r2SCAN+rVV10//rev-vdW-DF2 predicts that SiH4(a) → SiH3(a) + H(a) on Si-terminated Mo3Si(110) predosed to a coverage of 7.4 Br atoms/nm² (A = 1.35 nm²) (remark: the same calculation in rev-vdW-DF2 missed its lab check on clean surfaces' barriers; the layer rearranges into a higher form than its reference, and a lower one may exist; an adsorbed state may be short-lived) has an Ea,rev (from separately adsorbed products) of 0.39 eV.
RPBE ΔSCF on r2SCAN+rVV10 geometries gives a Si atom (in SiH; bonded to H, and to 3 Pd of the surface; one of 2 alike) of reacted Si2H6 (split into 2 × SiH (on Pd) and 4 × H (on Pd)) on bare Pd(111) (coverage 0.95 per nm²) (remark: not checked against measurements; other products may be lower) a Si 2p3/2 CLS (reference: Si bonded to 3 H and Si in Si2H6 gas, adsorbate-free surface WF added) of -1.89 eV.
LAK on r2SCAN geometries predicts that vanadium-doped P6₃mc ZnO with 1.39% substitution on the zinc sublattice (5.9×10²⁰ dopant atoms/cm³) (periodic neutral impurities, r2SCAN lattice of the undoped host, spin-orbit coupling neglected) (remark: not checked against measurements) has a band velocity at EF normalised to the undoped value after correction for band folding by the dopant array of 0.99, a Bloch character of the unfolded band at the Fermi energy of 98 %, a V-derived fraction of the band at the Fermi level EF of 1.1 % and a projected weight of the undoped band on the atom to be replaced, at the Fermi surface of 0.7 %.
r2SCAN on PBEsol geometries gives randomly placed P atoms on Al sites in AlNi [Pm-3m, no. 221] (6% of Al sites, equivalent to 2.8 per 100 total lattice sites) an estimated relative weight of Ni states in the Fermi-level PDOS of 90 %, an estimated relative weight of Al states in the Fermi-level PDOS of 8 % and an estimated relative weight of P states in the Fermi-level PDOS of 1 %.
rev-vdW-DF2 predicts that the surface reaction H2O(ads) + F(ads) → HF(ads) + OH(ads) on Ir(100) (remark: this method missed its lab check; a lower minimum lies just before the saddle; the top lies below the separated reactants or products) has an ETS − EIS, with the reactants adsorbed separately as the initial state of -0.16 eV.
DFT (r2SCAN) predicts that an O atom (bonded to 1 In and 3 Zn; to 1 In and 2 Zn without the defect; 2.77 Å from the defect) at interstitial H (charge -1; as H on metal; nearest metals Ga at 1.8 Å, Zn at 1.8 Å, Zn at 2.8 Å, In at 2.9 Å and Ga at 3.1 Å) in a-InGaZnO (In:Ga:Zn = 1:3:2) (remark: such values missed their lab check; a learned potential made the glass; usually not the lowest form at this charge) has a ¹⁷O quadrupolar coupling constant C_Q of -2.79 MHz and a ηQ of 0.74.
DFT (r2SCAN) gives an O atom (bonded to 3 In at 2.11 to 2.15 Å) in amorphous In-Zn oxide (In:Zn = 5:1) (defect-free, quenched sample 3) (remark: such values missed their lab check; a learned potential made the glass) a ¹⁷O quadrupolar coupling constant C_Q of 4.93 MHz and a ηQ of 0.40.
DFT (r2SCAN) gives a Ga atom (bonded to 5 O at 1.83 to 2.26 Å) in non-crystalline In-Ga oxide of metal composition In:Ga = 1:5 (melt-quench model no. 6, without defects) (remark: such values missed their lab check; a learned potential made the glass) a ⁷¹Ga NMR quadrupolar coupling parameter C_Q of 23.5 MHz and a ηQ of 0.57.
HISS gives an O vacancy with added H near the interface of amorphous ZrO2 on amorphous Al2O3 (5.4 Å into the amorphous ZrO2 from interface 1) (remark: one site in one model; a metastable level in HSE06; the passivant doesn't stay bonded at the defect; includes a wider rearrangement of the stack; the same calculation in HSE06 missed its lab check) a trap energy ET − EV for the +3/+2 transition, with respect to the a-ZrO2 valence band of 4.65 eV.
TASK on r2SCAN geometries gives GaAlAs2 (P-4m2) containing 1.4×10²¹ Cd atoms/cm³ in place of 12.5% of the Al atoms (atomically ordered alloy, neutral dopants on a regular lattice, r2SCAN cell of the dopant-free crystal, SOC off) (remark: not checked against measurements) an E_VBM − EF (pristine host, rigid bands, equal hole concentration) of 0.296 eV and a rigid-band density of states at the Fermi level of the undoped host at the same hole concentration of 7.4e+21 per eV per cm³.
hybrid DFT (HSE06) predicts that the Ta_Hf–H_i complex in monoclinic HfO2 (global-minimum configuration found for each charge state) (remark: not checked against measurements) has a formation energy relative to the unstrained crystal at -1.5% hydrostatic volume strain, defect charge 0 of -39 meV, a formation energy relative to the unstrained crystal at +1.5% hydrostatic volume strain, defect charge 0 of 44 meV, a change in defect formation energy at -2% biaxial strain in the (001) plane for charge state 0 of 50 meV, a change in defect formation energy at +2% biaxial strain in the (001) plane for charge state 0 of -36 meV, a change in defect formation energy at -1% strain under uniaxial stress along [100], charge state 0 of -4 meV and a change in defect formation energy at +1% strain under uniaxial stress along [100], charge state 0 of 2 meV.
rev-vdW-DF2 gives the band of the symmetric C-H stretch of CH3 bonded to Sn (3 modes per cell) at the reacting site before the step O-SnMe3* + H2O → O-SnMe2(OH)* + CH4 (earlier: SnMe4 binds at O-H and loses Me as CH4) on a-InGaZnO4 terminated by OH at an areal density of 6.9 nm⁻² (simulation cell of 1.2 nm²) (remark: one small patch, and a learned potential made the glass) an avg. bond length (stretching bonds) of 1.100 angstrom.
HSE06 ΔSCF on r2SCAN geometries gives an O atom (neighbours Zn at 2.02 Å (which has 5 O), In at 2.03 Å (5 O), In at 2.05 Å (6 O)) in amorphous In-Ga-Zn oxide (In:Ga:Zn = 5:1:3) (defect-free, quenched sample 5) (remark: not checked against measurements; a learned potential made the glass) an O 1s core-level shift (CLS) from the mean O binding energy in the pristine film of -0.40 eV.
RPBE//rev-vdW-DF2 predicts that the reaction SiHF2* → SiHF* + F* on Pt(111) has an energy barrier for the surface reaction from the adsorbed initial state of 1.82 eV.
r2SCAN+rVV10 gives polar Pca2₁ HfO2 containing La on 6.25% of cation sites together with compensating O-site vacancies on 1.56% of O sites (biaxially strained (+3%) (001) film, single Hf30La2O63 SQS, coherent polarization reversal, O-crossing path through Pbcm (cation planes traversed)) (remark: this method missed its lab check; real films switch at far lower fields) an intrinsic coercive field from the maximum slope of the switching path, forward of 16.4 MV/cm and an Ec,int from the path's maximum slope, backward direction of 16.2 MV/cm.
HISS gives an interfacial Ge dangling bond (Si₂Ge back-bonds) at SiO2 on unstrained Si0.5Ge0.5(001) (0.5 Å into the Si0.5Ge0.5 from interface 2, total charge 0, reaction: Ge• + H2O → Ge-OH + H) (remark: one path at one site in one model; the released atom ends up bonded, not free; not checked against measurements) a forward reaction barrier of 1.41 eV, a reverse barrier of 1.08 eV and a reaction energy, ΔE of 0.33 eV.
LDA on r2SCAN+rVV10 geometries predicts that an unsupported (10-10) film of hexagonal (P-3m1) La2O3, 4 cation layers thick (indexed with a = 3.9 Å, b = 3.9 Å, c = 6.1 Å, (2×1) slab, each surface with 2 adsorbed H2O per 48 Å²) (remark: not checked against measurements) has a relative energy vs. bulk hexagonal P-3m1 phase and free H2O at 0 K of 1.4 meV per cation.
optB88-vdW on rev-vdW-DF2 geometries predicts that an ordered monolayer of the phosphonic acid C18H39O3P (R-PO(OH)2 → RPO3* + H2, R = octadecyl) on bare Ni(111) substrate (remark: not checked against measurements; a small difference, which magnifies errors) has a reaction energy per additional molecule as coverage goes from 3.21 to 3.85 nm⁻² (negative if favourable) of -0.7 eV and a reaction energy per additional molecule as coverage goes from 3.85 to 4.81 nm⁻² (negative if favourable) of -4.4 eV.
binary-encounter-Bethe (BEB) theory on G0W0 levels//ωB97X-D3(BJ) gives gaseous SiH2(OMe)2 (name: dimethoxysilane) (remark: not checked against measurements) a total electron-impact ionization cross section Q_ion(100 eV) of 12.7 Å², a total electron-impact ionization cross section Q_ion(200 eV) of 10.3 Å², a total electron-impact ionization cross section Q_ion(500 eV) of 6.16 Å² and a total electron-impact ionization cross section Q_ion(1000 eV) of 3.76 Å².
r2SCAN on r2SCAN+rVV10 geometries gives a C atom (bonded to H and 2 C; one of 5 alike) of intact adsorbed aniline on clean, dimerized Si0.5Ge0.5(100) with p(2x2) dimer buckling (areal coverage of 0.82 per square nanometer) (remark: one random arrangement of the alloy; less sure, as electrons probably drifted into a level that the hole pulls down) a QTAIM charge of C in the presence of the core hole, including the hole's charge of -1.22 e and a Bader electrons gained by the adsorbate upon core-hole creation (overestimates the charge transfer) of 0.26.
rev-vdW-DF2 gives the surface reaction RhCl(CO)2(ads) + Si(ads) → Rh(CO)2(ads) + SiCl(ads) on Rh(100) (remark: this method missed its lab check; a lower path, on which other bonds change too, may exist) an ETS − EIS, with the reactants adsorbed separately as the initial state of 0.82 eV.
HISS predicts that a Mo_Al center in α-Al2O3 [R-3c, no. 167] (μ_tot(q = -2) = 1 μB, μ_tot(q = -3) = 0 μB) (remark: such values missed their lab check) has a 0 K emission peak width (FWHM) for capture of a VBM hole by the -3 charge state of 0.73 eV.
HSE06 ΔSCF on r2SCAN geometries gives an O atom (neighbours Ga at 1.90 Å (which has 3 O), In at 2.19 Å (6 O), In at 2.30 Å (6 O), In at 2.34 Å (5 O); 2.59 Å from the defect) at an O vacancy holding one H (charge +1; as H on metal; the missing O was bonded to 2 In and 1 Ga; nearest metals Ga at 1.9 Å, In at 2.1 Å, In at 2.2 Å, In at 3.4 Å and In at 3.6 Å) in non-crystalline In-Ga oxide of metal composition In:Ga = 2:1 (remark: not checked against measurements; a learned potential made the glass; without the cell's charged background, about 0.2 eV higher per unit of positive charge) an O 1s core-level shift (CLS) from the mean O binding energy in the pristine film of 0.59 eV.
hybrid DFT (HSE06) predicts that adjacent substitutional niobium (on the tungsten site) and carbon (on the sulfur site) in free-standing monolayer 2H-WS2 (remark: such sites, shapes and spins missed their lab check) has a nearest-neighbor C–W distance in charge state -2 of 2.03 angstrom and a Bader partial charge on the C atom, cell charge -2 of -1.11 e.